{"formula": "La1 Mo1 O3", "sg": "Pnma, orthorhombic", "case": "temperature: 300", "xc": "r2SCAN+U", "remark": "without scattering by spins", "largest eigenvalue of κ_lat (r2SCAN+U, phonon BTE, T = 300 K) [W/(m K)]": 5.38, "average lattice thermal conductivity of the isotopically pure crystal at 300 K (BTE, r2SCAN+U) [W/(m K)]": 5.24, "BTE-calculated LTC along the a axis at 300 K using r2SCAN+U [W/(m K)]": 5.25, "lattice contribution to the thermal conductivity along b at 300 K (Peierls–Boltzmann equation, r2SCAN with a Hubbard U correction) [W/(m K)]": 4.93, "c-axis lattice thermal conductivity at 300 K from the Boltzmann transport equation with r2SCAN+U [W/(m K)]": 5.38}
{"formula": "Cr1 O7 Rb1 V2", "sg": "P2_1/c, monoclinic", "case": "temperature: 300", "xc": "r2SCAN+U", "remark": "without scattering by spins", "largest eigenvalue of κ_lat (r2SCAN+U, phonon BTE, T = 300 K) [W/(m K)]": 1.89, "average lattice thermal conductivity of the isotopically pure crystal at 300 K (BTE, r2SCAN+U) [W/(m K)]": 1.58, "BTE-calculated LTC along the a axis at 300 K using r2SCAN+U [W/(m K)]": 1.41, "lattice contribution to the thermal conductivity along b at 300 K (Peierls–Boltzmann equation, r2SCAN with a Hubbard U correction) [W/(m K)]": 1.46, "c-axis lattice thermal conductivity at 300 K from the Boltzmann transport equation with r2SCAN+U [W/(m K)]": 1.89}